Simulation summary

TiTa [R-3m, No. 166] was studied in DFT-PBEsol, where its E_f equals 0.15 eV/atom.

Within DFT (LDA), PdIrSi2 [Pmm2, No. 25] (remark: doubtful: it includes the strain energy of another functional's geometry) is found to have an E_f of -0.58 eV/atom.

Within DFT (LDA), a sheet of InSe (remark: doubtful: it includes the strain energy of another functional's geometry) is found to have an E_f of -0.41 eV/atom.

Within MACE-MPA-0 (machine-learned potential), Lu2RhCoC2 [Pmmm, No. 47] is found to have an E_f of -0.44 eV/atom.